Computed values

Task: estimate the r²SCAN+rVV10 result for rhombohedral MoB2 (10-11)/tetragonal Mo5Si3 (110).
Answer: work of separation 5.21 J/m², shortest distance across 2.12 Å and contact potential 0.68 eV

Task: estimate the r²SCAN+rVV10 result for cubic Al (111)/orthorhombic SrCaGe (001).
Answer: shortest distance across 2.50 Å and interface dipole 1.57 eV

Task: estimate the r²SCAN+rVV10 with HSE06 band edges result for the rhombohedral Al2O3 (01-12)/hexagonal AlN (10-10) heterointerface.
Answer: valence offset (film less substrate) -1.45 eV and conduction offset (film less substrate) 1.10 eV

Task: estimate the a dielectric-dependent hybrid with spin–orbit coupling result for PbZr0.25Hf0.75O3/PbHf0.75Sn0.25O3 on BiScO3(001) (remark: this method failed a lab check: barrier for electrons).
Answer: electron barrier from the first layer into the second 0.066 eV

Task: estimate the r²SCAN+rVV10 result for the LaScO3 (010)/Cu (111) interface.
Answer: spacing 1.78 Å

Q: What does r²SCAN+rVV10 give for cubic ZnTe (110)/cubic Dy2O3 (110)?
A: The work of separation is 0.57 J/m², the shortest distance across is 1.95 Å and the interface dipole is 1.59 eV.

Q: What does r²SCAN with HSE06's opening give for amorphous SiO2/predominantly crystalline HfO2 with an oxide layer of silver at 10.9×10¹⁴ cations/cm² (remark: a learned potential made the glass; this method failed its lab check)?
A: The calculated slab gap is 2.249 eV.

Q: What does r²SCAN+rVV10 give for W(110) on CdF2(110) (fluorite structure)?
A: The spacing is 1.64 Å.

Q: What does r²SCAN+rVV10 give for orthorhombic ZrGe (010)/TiO2 (101) [I41/amd] (remark: this method failed a lab check: work of separation)?
A: The work of separation is 1.51 J/m².

Task: estimate the r²SCAN with hybrid band edges result for amorphous Be1O0.61N0.26 on monolayer WSe2 (remark: a learned potential made the glass; this method failed its lab check).
Answer: electron barrier 3.007 eV and hole barrier 1.815 eV

Task: estimate the r²SCAN+rVV10 with HSE06 band edges result for a cubic Pt (110) contact on orthorhombic TiP2S6 (100) (remark: this method failed a lab check: a barrier's change between two metals on one substrate).
Answer: electron barrier 0.54 eV and hole barrier 1.79 eV

Q: What does r²SCAN+rVV10 with HSE06 band edges give for F-43m BeTe(110) on P-4m2 InGaP2(112) [zincblende (110)] (remark: not checked against measurements)?
A: The valence offset (film less substrate) is 0.14 eV and the conduction offset (film less substrate) is 0.74 eV.

Q: What does r²SCAN+rVV10 with HSE06 band edges give for the tetragonal CuAlTe2 (110)/cubic Mg2GeO4 (110) heterointerface?
A: The valence offset (film less substrate) is 2.80 eV and the conduction offset (film less substrate) is -0.34 eV.

Q: What does r²SCAN+rVV10 give for P-3m1 ZrTe2(0001) on I41/amd YPO4(100) (remark: this method failed a lab check: work of separation)?
A: The work of separation is 0.31 J/m².

Task: estimate the HSE06 with spin–orbit coupling result for the Hg0.3125Zn0.6875S0.75Se0.25/ZnSe0.8125Te0.1875 heterojunction on a (001) GaAs substrate.
Answer: electron barrier from the first layer into the second 0.727 eV, hole barrier from the first layer into the second -0.506 eV, calculated first layer's gap 1.785 eV and calculated second layer's gap 2.006 eV

Task: estimate the r²SCAN with hybrid band edges result for amorphous Zr0.9Er0.1O1.95 on 4H-SiC (remark: a learned potential made the glass; this method failed a lab check: barrier for electrons; 4f levels left out).
Answer: electron barrier 0.272 eV

Task: estimate the r²SCAN+rVV10 result for W (100) [Pm-3n]/tetragonal KAlF4 (001).
Answer: shortest distance across 2.83 Å and interface dipole 2.26 eV

Task: estimate the r²SCAN result for a V2C/F-terminated diamond (110) Schottky contact.
Answer: interface energy -3.28 J/m²

Task: estimate the r²SCAN result for Sb in place of Ge at the interface of GaAs on Ge(001) (0.78×10¹⁴ per cm²).
Answer: segregation energy (from the interior of Ge) -0.07 eV

Q: What does r²SCAN+rVV10 give for tetragonal LaOF (101)/tetragonal WSi2 (110) (remark: this method missed its lab check)?
A: The electronic permittivity of the film along the normal is 3.41.

Q: What does r²SCAN+rVV10 with HSE06 band edges give for a hexagonal Ti (10-10) contact on tetragonal LaSF (001) (remark: this method failed a lab check: a barrier's change between two metals on one substrate)?
A: The electron barrier is -0.33 eV and the hole barrier is 2.69 eV.

Task: estimate the HSE06 with spin–orbit coupling result for Hg0.625Zn0.375Te/CdSe0.0625Te0.9375 on CdTe(001).
Answer: electron barrier from the first layer into the second 0.537 eV, hole barrier from the first layer into the second 0.375 eV, calculated first layer's gap 0.287 eV and calculated second layer's gap 1.199 eV

Q: What does r²SCAN give for W in place of Ti at the interface of TiSi(001) on Si(111) (1.95×10¹⁴ per cm²) (remark: the contact is strongly strained; an idealized interface; this method failed its lab check)?
A: The segregation energy (from the interior of TiSi) is -0.23 eV.

Q: What does r²SCAN with HSE06 band edges give for an YB12/SiGe (001) Schottky contact (remark: this method failed its lab check)?
A: The electron barrier is 0.64 eV and the hole barrier is 0.39 eV.

Q: What does r²SCAN with HSE06 band edges give for a Ti5Ge3/AlGaN2 (10-10) Schottky contact (remark: this method failed its lab check)?
A: The electron barrier is 1.68 eV and the hole barrier is 2.50 eV.

Q: What does r²SCAN+rVV10 with HSE06 band edges give for the tetragonal La2Pd2O5 (110)/hexagonal WS2 (0001) heterointerface?
A: The valence offset (film less substrate) is -0.26 eV and the conduction offset (film less substrate) is 1.09 eV.

Task: estimate the r²SCAN with HSE06 band edges result for a Zr3W gate on a-ZrO2 (remark: a learned potential made the glass; doubtful).
Answer: hole barrier 4.215 eV

Q: What does r²SCAN with HSE06 band edges give for a Ni2Si/Si (001) Schottky contact, with segregated Mg (remark: this method failed its lab check)?
A: The electron barrier is 0.52 eV and the hole barrier is 0.60 eV.

Task: estimate the r²SCAN+rVV10 result for cubic K2Se (110)/cubic RbH (100).
Answer: work of separation 0.23 J/m², shortest distance across 2.80 Å and interface dipole 0.62 eV

Task: estimate the HSE06 with spin–orbit coupling result for the In0.5Al0.5As/GaAs0.3125Sb0.6875 heterojunction on a (001) InP substrate.
Answer: electron barrier from the first layer into the second 0.090 eV, hole barrier from the first layer into the second -0.867 eV, calculated first layer's gap 1.429 eV and calculated second layer's gap 0.652 eV

Q: What does r²SCAN+rVV10 give for cubic YIr2 (111)/cubic Cu3Au (111)?
A: The work of separation is 3.35 J/m², the shortest distance across is 2.54 Å and the contact potential is -1.47 eV.

Q: What does r²SCAN+rVV10 with HSE06 band edges give for a cubic LaRh2 (111) contact on hexagonal BeO (0001)A (remark: this method failed a lab check: a barrier's change between two metals on one substrate)?
A: The electron barrier is 4.76 eV and the hole barrier is 4.83 eV.